Calculated properties

PET-OMAD-S (machine-learned potential) predicts that ordered In₀.₂₅Al₀.₇₅N (Pm) (-1% biaxial strain in the (010) plane) has an energy relative to the unstrained cell of 2.653 meV/atom and a mean in-plane stress, positive in tension of -3.563 GPa.

r2SCAN predicts that Bi₂O₂Se (I4/mmm) (+3% shear strain between [001] and [110]) has an energy relative to the unstrained cell of 0.505 meV/atom and a shear stress of 0.329 GPa.

PET-OMAD-S (machine-learned potential) predicts that ordered In₀.₅Ga₀.₅N (R3̄m) (+0.8% biaxial strain in the (10-10) plane) has an energy relative to the unstrained cell of 1.430 meV/atom and a mean in-plane stress, positive in tension of 2.598 GPa.

SevenNet-l3i5 (machine-learned potential) gives Sn₅SSe₃Te (R3m) (-0.75% uniaxial strain along [0001]) an energy relative to the unstrained cell of 0.071 meV/atom and a uniaxial stress, positive in tension of -0.157 GPa.

r2SCAN predicts that BaSrCu₂S₂F₂ (P4mm) (+3.6% shear strain between [110] and [001]) has an energy relative to the unstrained cell of 2.849 meV/atom and a shear stress of 1.422 GPa.

r2SCAN predicts that Sc₂AlN₃ (C2/m) (+1.5% shear strain between [010] and [100]) has an energy relative to the unstrained cell of 1.026 meV/atom and a shear stress of 2.106 GPa.

PET-MAD-S 1.6 (machine-learned potential) gives BaAg2Br8 (I422) (+2% uniaxial strain along [110]) (remark: doubtful: it relaxed to a cell whose proportions differ from the given one's by over 8%) an energy relative to the unstrained cell of 0.736 meV/atom and a uniaxial stress, positive in tension of 0.354 GPa.

PBEsol predicts that MgHgZnCdTe₄ (Cm) (-3% biaxial strain in the (010) plane, other dimensions held) has an energy relative to the unstrained cell of 18.03 meV/atom and a mean in-plane stress, positive in tension of -3.087 GPa.

PBEsol gives Zn₂Cd₃SSe₄ (Imm2) (+1.5% biaxial strain in the (001) plane) an energy relative to the unstrained cell of 1.924 meV/atom and a mean in-plane stress, positive in tension of 0.812 GPa.

PET-OMAD-S (machine-learned potential) predicts that ScInZnSe₃ (Cmcm) (-1% biaxial strain in the (010) plane) has an energy relative to the unstrained cell of 1.261 meV/atom and a mean in-plane stress, positive in tension of -0.880 GPa.

r2SCAN gives Ag₂Cu₂TiTe₄ (I4̄2m) (+0.75% biaxial strain in the (001) plane) an energy relative to the unstrained cell of 0.564 meV/atom and a mean in-plane stress, positive in tension of 0.444 GPa.

r²SCAN+D3(BJ) predicts that ordered Cs₁.₅Rb₀.₅Te (P4̄m2) (-0.75% biaxial strain in the (001) plane) has an energy relative to the unstrained cell of 0.356 meV/atom and a mean in-plane stress, positive in tension of -0.135 GPa.